DFT results

gaseous ZnCl(OSiH3) (name: chloro(siloxo)zinc) was studied in binary-encounter-Bethe (BEB) theory on Hartree-Fock orbitals with an ωB97M-V threshold (remark: not checked against measurements), where its electron-impact ionisation rate coefficient for Maxwellian electrons at kT = 2 eV equals 2e-16 m³/s, its electron-impact ionisation rate coefficient for Maxwellian electrons at kT = 3 eV equals 1.9e-15 m³/s, its electron-impact ionisation rate coefficient for Maxwellian electrons at kT = 5 eV equals 1.3e-14 m³/s and its electron-impact ionisation rate coefficient for Maxwellian electrons at kT = 10 eV equals 7.3e-14 m³/s.
Within binary-encounter-Bethe (BEB) theory on Hartree-Fock orbitals with an ωB97M-V threshold, gaseous Pd(allyl)H (name: (allyl)hydridopalladium) (remark: not checked against measurements; Hartree-Fock's electronic state may differ from DFT's) is found to have an electron-impact ionisation rate coefficient for Maxwellian electrons at kT = 2 eV of 5.3e-16 m³/s, an electron-impact ionisation rate coefficient for Maxwellian electrons at kT = 3 eV of 3.5e-15 m³/s, an electron-impact ionisation rate coefficient for Maxwellian electrons at kT = 5 eV of 2e-14 m³/s and an electron-impact ionisation rate coefficient for Maxwellian electrons at kT = 10 eV of 9.4e-14 m³/s.
gaseous ZnMe2 (name: dimethylzinc) was studied in binary-encounter-Bethe (BEB) theory on Hartree-Fock orbitals with an ωB97M-V threshold (remark: not checked against measurements), where its electron-impact ionisation rate coefficient for Maxwellian electrons at kT = 2 eV equals 2.3e-16 m³/s, its electron-impact ionisation rate coefficient for Maxwellian electrons at kT = 3 eV equals 1.9e-15 m³/s, its electron-impact ionisation rate coefficient for Maxwellian electrons at kT = 5 eV equals 1.2e-14 m³/s and its electron-impact ionisation rate coefficient for Maxwellian electrons at kT = 10 eV equals 6.3e-14 m³/s.
gaseous BOCl2 (name: dichlorooxoboron) was studied in binary-encounter-Bethe (BEB) theory on Hartree-Fock orbitals with an ωB97M-V threshold (remark: not checked against measurements; its ionization threshold is unsure), where its electron-impact ionisation rate coefficient for Maxwellian electrons at kT = 2 eV equals 7.4e-17 m³/s, its electron-impact ionisation rate coefficient for Maxwellian electrons at kT = 3 eV equals 8.9e-16 m³/s, its electron-impact ionisation rate coefficient for Maxwellian electrons at kT = 5 eV equals 7.8e-15 m³/s and its electron-impact ionisation rate coefficient for Maxwellian electrons at kT = 10 eV equals 4.9e-14 m³/s.
gaseous ZnEtF (name: ethylfluorozinc) was studied in binary-encounter-Bethe (BEB) theory on Hartree-Fock orbitals with an ωB97M-V threshold (remark: not checked against measurements), where its electron-impact ionisation rate coefficient for Maxwellian electrons at kT = 2 eV equals 1.1e-16 m³/s, its electron-impact ionisation rate coefficient for Maxwellian electrons at kT = 3 eV equals 1.1e-15 m³/s, its electron-impact ionisation rate coefficient for Maxwellian electrons at kT = 5 eV equals 8.5e-15 m³/s and its electron-impact ionisation rate coefficient for Maxwellian electrons at kT = 10 eV equals 5.1e-14 m³/s.
gaseous TeMeBr (name: bromo(methyl)tellurium) was studied in binary-encounter-Bethe (BEB) theory on Hartree-Fock orbitals with an ωB97M-V threshold (remark: not checked against measurements), where its electron-impact ionisation rate coefficient for Maxwellian electrons at kT = 2 eV equals 7.6e-16 m³/s, its electron-impact ionisation rate coefficient for Maxwellian electrons at kT = 3 eV equals 4.7e-15 m³/s, its electron-impact ionisation rate coefficient for Maxwellian electrons at kT = 5 eV equals 2.5e-14 m³/s and its electron-impact ionisation rate coefficient for Maxwellian electrons at kT = 10 eV equals 1.1e-13 m³/s.
gaseous SnEt (name: ethyltin) was studied in binary-encounter-Bethe (BEB) theory on Hartree-Fock orbitals with an ωB97M-V threshold (remark: not checked against measurements), where its electron-impact ionisation rate coefficient for Maxwellian electrons at kT = 2 eV equals 1.5e-15 m³/s, its electron-impact ionisation rate coefficient for Maxwellian electrons at kT = 3 eV equals 6.8e-15 m³/s, its electron-impact ionisation rate coefficient for Maxwellian electrons at kT = 5 eV equals 2.8e-14 m³/s and its electron-impact ionisation rate coefficient for Maxwellian electrons at kT = 10 eV equals 1e-13 m³/s.
Within binary-encounter-Bethe (BEB) theory on Hartree-Fock orbitals with an ωB97M-V threshold, gaseous Al(O2CH) (name: (formato)aluminium) (remark: not checked against measurements) is found to have an electron-impact ionisation rate coefficient for Maxwellian electrons at kT = 2 eV of 4.5e-16 m³/s, an electron-impact ionisation rate coefficient for Maxwellian electrons at kT = 3 eV of 2.6e-15 m³/s, an electron-impact ionisation rate coefficient for Maxwellian electrons at kT = 5 eV of 1.3e-14 m³/s and an electron-impact ionisation rate coefficient for Maxwellian electrons at kT = 10 eV of 5.6e-14 m³/s.
Within binary-encounter-Bethe (BEB) theory on Hartree-Fock orbitals with an ωB97M-V threshold, gaseous BMe(NH2)2 (name: diamino(methyl)borane) (remark: not checked against measurements) is found to have an electron-impact ionisation rate coefficient for Maxwellian electrons at kT = 2 eV of 2.3e-16 m³/s, an electron-impact ionisation rate coefficient for Maxwellian electrons at kT = 3 eV of 1.8e-15 m³/s, an electron-impact ionisation rate coefficient for Maxwellian electrons at kT = 5 eV of 1.2e-14 m³/s and an electron-impact ionisation rate coefficient for Maxwellian electrons at kT = 10 eV of 6.4e-14 m³/s.
gaseous OsO2F (name: fluorodioxoosmium) was studied in binary-encounter-Bethe (BEB) theory on Hartree-Fock orbitals with an ωB97M-V threshold (remark: not checked against measurements; its ionization threshold is unsure; Hartree-Fock's electronic state may differ from DFT's), where its electron-impact ionisation rate coefficient for Maxwellian electrons at kT = 2 eV equals 5.5e-17 m³/s, its electron-impact ionisation rate coefficient for Maxwellian electrons at kT = 3 eV equals 6e-16 m³/s, its electron-impact ionisation rate coefficient for Maxwellian electrons at kT = 5 eV equals 5.2e-15 m³/s and its electron-impact ionisation rate coefficient for Maxwellian electrons at kT = 10 eV equals 3.6e-14 m³/s.
Within binary-encounter-Bethe (BEB) theory on Hartree-Fock orbitals with an ωB97M-V threshold, gaseous Mo(C4H6)(CO)4 (name: (butadiene)tetracarbonylmolybdenum) (remark: not checked against measurements; Hartree-Fock's electronic state may differ from DFT's) is found to have an electron-impact ionisation rate coefficient for Maxwellian electrons at kT = 2 eV of 1.1e-15 m³/s, an electron-impact ionisation rate coefficient for Maxwellian electrons at kT = 3 eV of 6.5e-15 m³/s, an electron-impact ionisation rate coefficient for Maxwellian electrons at kT = 5 eV of 3.4e-14 m³/s and an electron-impact ionisation rate coefficient for Maxwellian electrons at kT = 10 eV of 1.6e-13 m³/s.
Within binary-encounter-Bethe (BEB) theory on Hartree-Fock orbitals with an ωB97M-V threshold, gaseous SnCl3(OSiH3) (name: trichloro(siloxo)tin) (remark: not checked against measurements) is found to have an electron-impact ionisation rate coefficient for Maxwellian electrons at kT = 2 eV of 1.8e-16 m³/s, an electron-impact ionisation rate coefficient for Maxwellian electrons at kT = 3 eV of 2.1e-15 m³/s, an electron-impact ionisation rate coefficient for Maxwellian electrons at kT = 5 eV of 1.8e-14 m³/s and an electron-impact ionisation rate coefficient for Maxwellian electrons at kT = 10 eV of 1.1e-13 m³/s.
gaseous HfCl4(NCMe) (name: (acetonitrile)tetrachlorohafnium) was studied in binary-encounter-Bethe (BEB) theory on Hartree-Fock orbitals with an ωB97M-V threshold (remark: not checked against measurements; Hartree-Fock's electronic state may differ from DFT's), where its electron-impact ionisation rate coefficient for Maxwellian electrons at kT = 2 eV equals 3.6e-16 m³/s, its electron-impact ionisation rate coefficient for Maxwellian electrons at kT = 3 eV equals 3.6e-15 m³/s, its electron-impact ionisation rate coefficient for Maxwellian electrons at kT = 5 eV equals 2.7e-14 m³/s and its electron-impact ionisation rate coefficient for Maxwellian electrons at kT = 10 eV equals 1.5e-13 m³/s.
gaseous Hf(EtCp)(NMe2) (name: (dimethylamido)(ethylcyclopentadienyl)hafnium) was studied in binary-encounter-Bethe (BEB) theory on Hartree-Fock orbitals with an ωB97M-V threshold (remark: not checked against measurements; Hartree-Fock's electronic state may differ from DFT's; spin-contaminated), where its electron-impact ionisation rate coefficient for Maxwellian electrons at kT = 2 eV equals 3.2e-15 m³/s, its electron-impact ionisation rate coefficient for Maxwellian electrons at kT = 3 eV equals 1.4e-14 m³/s, its electron-impact ionisation rate coefficient for Maxwellian electrons at kT = 5 eV equals 6e-14 m³/s and its electron-impact ionisation rate coefficient for Maxwellian electrons at kT = 10 eV equals 2.4e-13 m³/s.
gaseous GeHF3 (name: trifluorogermane) was studied in binary-encounter-Bethe (BEB) theory on Hartree-Fock orbitals with an ωB97M-V threshold (remark: not checked against measurements), where its electron-impact ionisation rate coefficient for Maxwellian electrons at kT = 2 eV equals 9.9e-18 m³/s, its electron-impact ionisation rate coefficient for Maxwellian electrons at kT = 3 eV equals 1.8e-16 m³/s, its electron-impact ionisation rate coefficient for Maxwellian electrons at kT = 5 eV equals 2.4e-15 m³/s and its electron-impact ionisation rate coefficient for Maxwellian electrons at kT = 10 eV equals 2.1e-14 m³/s.
gaseous RhI2 (name: rhodium diiodide) was studied in binary-encounter-Bethe (BEB) theory on Hartree-Fock orbitals with an ωB97M-V threshold (remark: not checked against measurements; Hartree-Fock's electronic state may differ from DFT's; a ground state's spin is unsure), where its electron-impact ionisation rate coefficient for Maxwellian electrons at kT = 2 eV equals 8.2e-16 m³/s, its electron-impact ionisation rate coefficient for Maxwellian electrons at kT = 3 eV equals 5.7e-15 m³/s, its electron-impact ionisation rate coefficient for Maxwellian electrons at kT = 5 eV equals 3.1e-14 m³/s and its electron-impact ionisation rate coefficient for Maxwellian electrons at kT = 10 eV equals 1.3e-13 m³/s.
gaseous ZnCl(OiPr) (name: chloro(isopropoxo)zinc) was studied in binary-encounter-Bethe (BEB) theory on Hartree-Fock orbitals with an ωB97M-V threshold (remark: not checked against measurements), where its electron-impact ionisation rate coefficient for Maxwellian electrons at kT = 2 eV equals 2.2e-16 m³/s, its electron-impact ionisation rate coefficient for Maxwellian electrons at kT = 3 eV equals 2.1e-15 m³/s, its electron-impact ionisation rate coefficient for Maxwellian electrons at kT = 5 eV equals 1.6e-14 m³/s and its electron-impact ionisation rate coefficient for Maxwellian electrons at kT = 10 eV equals 9.1e-14 m³/s.
gaseous MoCl5(AsH3) (name: (arsine)pentachloromolybdenum) was studied in binary-encounter-Bethe (BEB) theory on Hartree-Fock orbitals with an ωB97M-V threshold (remark: not checked against measurements; its ionization threshold is unsure; Hartree-Fock's electronic state may differ from DFT's), where its electron-impact ionisation rate coefficient for Maxwellian electrons at kT = 2 eV equals 4.1e-16 m³/s, its electron-impact ionisation rate coefficient for Maxwellian electrons at kT = 3 eV equals 3.9e-15 m³/s, its electron-impact ionisation rate coefficient for Maxwellian electrons at kT = 5 eV equals 2.9e-14 m³/s and its electron-impact ionisation rate coefficient for Maxwellian electrons at kT = 10 eV equals 1.6e-13 m³/s.
Within binary-encounter-Bethe (BEB) theory on Hartree-Fock orbitals with an ωB97M-V threshold, gaseous InMe2(OiPr) (name: isopropoxodimethylindium) (remark: not checked against measurements) is found to have an electron-impact ionisation rate coefficient for Maxwellian electrons at kT = 2 eV of 4.3e-16 m³/s, an electron-impact ionisation rate coefficient for Maxwellian electrons at kT = 3 eV of 3.4e-15 m³/s, an electron-impact ionisation rate coefficient for Maxwellian electrons at kT = 5 eV of 2.3e-14 m³/s and an electron-impact ionisation rate coefficient for Maxwellian electrons at kT = 10 eV of 1.3e-13 m³/s.
gaseous VH3 (name: vanadium trihydride) was studied in binary-encounter-Bethe (BEB) theory on Hartree-Fock orbitals with an ωB97M-V threshold (remark: not checked against measurements; its ionization threshold is unsure; Hartree-Fock's electronic state may differ from DFT's), where its electron-impact ionisation rate coefficient for Maxwellian electrons at kT = 2 eV equals 2.5e-16 m³/s, its electron-impact ionisation rate coefficient for Maxwellian electrons at kT = 3 eV equals 1.9e-15 m³/s, its electron-impact ionisation rate coefficient for Maxwellian electrons at kT = 5 eV equals 1.1e-14 m³/s and its electron-impact ionisation rate coefficient for Maxwellian electrons at kT = 10 eV equals 4.8e-14 m³/s.
gaseous Al(OH)3 (name: trihydroxoaluminium) was studied in binary-encounter-Bethe (BEB) theory on Hartree-Fock orbitals with an ωB97M-V threshold (remark: not checked against measurements), where its electron-impact ionisation rate coefficient for Maxwellian electrons at kT = 2 eV equals 7.1e-17 m³/s, its electron-impact ionisation rate coefficient for Maxwellian electrons at kT = 3 eV equals 8.1e-16 m³/s, its electron-impact ionisation rate coefficient for Maxwellian electrons at kT = 5 eV equals 6.8e-15 m³/s and its electron-impact ionisation rate coefficient for Maxwellian electrons at kT = 10 eV equals 4.3e-14 m³/s.
Within binary-encounter-Bethe (BEB) theory on Hartree-Fock orbitals with an ωB97M-V threshold, gaseous Sn(NH2)2 (name: diamidotin) (remark: not checked against measurements) is found to have an electron-impact ionisation rate coefficient for Maxwellian electrons at kT = 2 eV of 4.9e-16 m³/s, an electron-impact ionisation rate coefficient for Maxwellian electrons at kT = 3 eV of 3.3e-15 m³/s, an electron-impact ionisation rate coefficient for Maxwellian electrons at kT = 5 eV of 1.7e-14 m³/s and an electron-impact ionisation rate coefficient for Maxwellian electrons at kT = 10 eV of 7.7e-14 m³/s.
Within binary-encounter-Bethe (BEB) theory on Hartree-Fock orbitals with an ωB97M-V threshold, gaseous GeH2(C2H4) (name: (ethylene)dihydridogermanium) (remark: not checked against measurements) is found to have an electron-impact ionisation rate coefficient for Maxwellian electrons at kT = 2 eV of 6.7e-16 m³/s, an electron-impact ionisation rate coefficient for Maxwellian electrons at kT = 3 eV of 4e-15 m³/s, an electron-impact ionisation rate coefficient for Maxwellian electrons at kT = 5 eV of 2e-14 m³/s and an electron-impact ionisation rate coefficient for Maxwellian electrons at kT = 10 eV of 8.5e-14 m³/s.
Within binary-encounter-Bethe (BEB) theory on Hartree-Fock orbitals with an ωB97M-V threshold, gaseous Ta(NtBu)Br (name: bromo(tert-butylimido)tantalum) (remark: not checked against measurements; Hartree-Fock's electronic state may differ from DFT's; a ground state's spin is unsure; spin-contaminated) is found to have an electron-impact ionisation rate coefficient for Maxwellian electrons at kT = 2 eV of 1.3e-15 m³/s, an electron-impact ionisation rate coefficient for Maxwellian electrons at kT = 3 eV of 7.1e-15 m³/s, an electron-impact ionisation rate coefficient for Maxwellian electrons at kT = 5 eV of 3.7e-14 m³/s and an electron-impact ionisation rate coefficient for Maxwellian electrons at kT = 10 eV of 1.7e-13 m³/s.